Simulation summary

half-Heusler ScRhTe by AMSET without the carriers' screening of phonons (r2SCAN's bands fitted to HSE06's, with spin-orbit coupling) -> relative contribution of polar optical phonons to electron scattering in the pure crystal at 600 K 94 %, thermoelectric power factor (PF) anisotropy ratio, best/worst axis, with electron doping optimised for the best axis (AMSET, T = 600 K) 1.0, maximum n-type power factor along the best axis at 600 K (AMSET) 63.9 μW/(cm K²), electrical conductivity at an electron concentration of 10¹⁹ cm⁻³ and 600 K (AMSET) 75 S/cm, AMSET-calculated mobility at 600 K for an electron concentration of 10¹⁹ cm⁻³ 47 cm2/V·s
orthorhombic Rb2CuTaTe4 in Fddd, no. 70 by AMSET without the carriers' screening of phonons (r2SCAN's bands fitted to HSE06's, with spin-orbit coupling) -> relative contribution of polar optical phonons to electron scattering in the pure crystal at 600 K 99 %, thermoelectric power factor (PF) anisotropy ratio, best/worst axis, with electron doping optimised for the best axis (AMSET, T = 600 K) 26.9, maximum n-type power factor along the best axis at 600 K (AMSET) 5.1 μW/(cm K²), electrical conductivity at an electron concentration of 10¹⁹ cm⁻³ and 600 K (AMSET) 3 S/cm, AMSET-calculated mobility at 600 K for an electron concentration of 10¹⁹ cm⁻³ 2 cm2/V·s
rhombohedral Sb2SeS2 in R-3m, no. 166 by AMSET without the carriers' screening of phonons (r2SCAN's bands fitted to HSE06's, with spin-orbit coupling) -> relative contribution of polar optical phonons to electron scattering in the pure crystal at 600 K 93 %, thermoelectric power factor (PF) anisotropy ratio, best/worst axis, with electron doping optimised for the best axis (AMSET, T = 600 K) 40.1, maximum n-type power factor along the best axis at 600 K (AMSET) 8.1 μW/(cm K²), electrical conductivity at an electron concentration of 10¹⁹ cm⁻³ and 600 K (AMSET) 78 S/cm, AMSET-calculated mobility at 600 K for an electron concentration of 10¹⁹ cm⁻³ 49 cm2/V·s
ZnInGaO4 in R3m by AMSET without the carriers' screening of phonons (r2SCAN's bands fitted to HSE06's, with spin-orbit coupling) -> relative contribution of polar optical phonons to electron scattering in the pure crystal at 600 K 97 %, thermoelectric power factor (PF) anisotropy ratio, best/worst axis, with electron doping optimised for the best axis (AMSET, T = 600 K) 1.0, maximum n-type power factor along the best axis at 600 K (AMSET) 2.2 μW/(cm K²), electrical conductivity at an electron concentration of 10¹⁹ cm⁻³ and 600 K (AMSET) 54 S/cm, AMSET-calculated mobility at 600 K for an electron concentration of 10¹⁹ cm⁻³ 34 cm2/V·s
BiRuTe in P21/c by AMSET without the carriers' screening of phonons (r2SCAN's bands fitted to HSE06's, with spin-orbit coupling) -> relative contribution of polar optical phonons to electron scattering in the pure crystal at 600 K 93 %, thermoelectric power factor (PF) anisotropy ratio, best/worst axis, with electron doping optimised for the best axis (AMSET, T = 600 K) 1.8, maximum n-type power factor along the best axis at 600 K (AMSET) 61.7 μW/(cm K²), electrical conductivity at an electron concentration of 10¹⁹ cm⁻³ and 600 K (AMSET) 68 S/cm, AMSET-calculated mobility at 600 K for an electron concentration of 10¹⁹ cm⁻³ 42 cm2/V·s
K2ZrSe3 in Cmc21 by AMSET without the carriers' screening of phonons (r2SCAN's bands fitted to HSE06's, with spin-orbit coupling) -> relative contribution of polar optical phonons to electron scattering in the pure crystal at 600 K 94 %, thermoelectric power factor (PF) anisotropy ratio, best/worst axis, with electron doping optimised for the best axis (AMSET, T = 600 K) 1000, maximum n-type power factor along the best axis at 600 K (AMSET) 10.2 μW/(cm K²), electrical conductivity at an electron concentration of 10¹⁹ cm⁻³ and 600 K (AMSET) 3 S/cm, AMSET-calculated mobility at 600 K for an electron concentration of 10¹⁹ cm⁻³ 2 cm2/V·s
orthorhombic Ag2GeO3 in P2_12_12_1, no. 19 by AMSET without the carriers' screening of phonons (r2SCAN's bands fitted to HSE06's, with spin-orbit coupling) -> relative contribution of polar optical phonons to electron scattering in the pure crystal at 600 K 97 %, thermoelectric power factor (PF) anisotropy ratio, best/worst axis, with electron doping optimised for the best axis (AMSET, T = 600 K) 1.4, maximum n-type power factor along the best axis at 600 K (AMSET) 3.9 μW/(cm K²), electrical conductivity at an electron concentration of 10¹⁹ cm⁻³ and 600 K (AMSET) 31 S/cm, AMSET-calculated mobility at 600 K for an electron concentration of 10¹⁹ cm⁻³ 19 cm2/V·s
Cu2CdGeTe2S2 in C2 by AMSET without the carriers' screening of phonons (r2SCAN's bands fitted to HSE06's, with spin-orbit coupling) -> relative contribution of polar optical phonons to electron scattering in the pure crystal at 600 K 92 %, thermoelectric power factor (PF) anisotropy ratio, best/worst axis, with electron doping optimised for the best axis (AMSET, T = 600 K) 1.1, maximum n-type power factor along the best axis at 600 K (AMSET) 12.5 μW/(cm K²), electrical conductivity at an electron concentration of 10¹⁹ cm⁻³ and 600 K (AMSET) 302 S/cm, AMSET-calculated mobility at 600 K for an electron concentration of 10¹⁹ cm⁻³ 189 cm2/V·s
orthorhombic KCu2NbSe4 in Ama2, no. 40 by AMSET without the carriers' screening of phonons (r2SCAN's bands fitted to HSE06's, with spin-orbit coupling) -> relative contribution of polar optical phonons to electron scattering in the pure crystal at 600 K 97 %, thermoelectric power factor (PF) anisotropy ratio, best/worst axis, with electron doping optimised for the best axis (AMSET, T = 600 K) 11.2, maximum n-type power factor along the best axis at 600 K (AMSET) 4.1 μW/(cm K²), electrical conductivity at an electron concentration of 10¹⁹ cm⁻³ and 600 K (AMSET) 2 S/cm, AMSET-calculated mobility at 600 K for an electron concentration of 10¹⁹ cm⁻³ 1 cm2/V·s
rock-salt CdS in Fm-3m by AMSET without the carriers' screening of phonons (r2SCAN's bands fitted to HSE06's, with spin-orbit coupling) -> relative contribution of polar optical phonons to electron scattering in the pure crystal at 600 K 99 %, thermoelectric power factor (PF) anisotropy ratio, best/worst axis, with electron doping optimised for the best axis (AMSET, T = 600 K) 1.0, maximum n-type power factor along the best axis at 600 K (AMSET) 10.6 μW/(cm K²), electrical conductivity at an electron concentration of 10¹⁹ cm⁻³ and 600 K (AMSET) 67 S/cm, AMSET-calculated mobility at 600 K for an electron concentration of 10¹⁹ cm⁻³ 42 cm2/V·s
stannite-type CuZn2InS4 by AMSET without the carriers' screening of phonons (r2SCAN's bands fitted to HSE06's, with spin-orbit coupling) -> relative contribution of polar optical phonons to electron scattering in the pure crystal at 600 K 96 %, thermoelectric power factor (PF) anisotropy ratio, best/worst axis, with electron doping optimised for the best axis (AMSET, T = 600 K) 1.1, maximum n-type power factor along the best axis at 600 K (AMSET) 4.7 μW/(cm K²), electrical conductivity at an electron concentration of 10¹⁹ cm⁻³ and 600 K (AMSET) 125 S/cm, AMSET-calculated mobility at 600 K for an electron concentration of 10¹⁹ cm⁻³ 78 cm2/V·s
BiZn2VO6 in P-1 by AMSET without the carriers' screening of phonons (r2SCAN's bands fitted to HSE06's, with spin-orbit coupling) -> relative contribution of polar optical phonons to electron scattering in the pure crystal at 600 K 99 %, thermoelectric power factor (PF) anisotropy ratio, best/worst axis, with electron doping optimised for the best axis (AMSET, T = 600 K) 4.2, maximum n-type power factor along the best axis at 600 K (AMSET) 3.3 μW/(cm K²), electrical conductivity at an electron concentration of 10¹⁹ cm⁻³ and 600 K (AMSET) 1 S/cm, AMSET-calculated mobility at 600 K for an electron concentration of 10¹⁹ cm⁻³ 0.0 cm2/V·s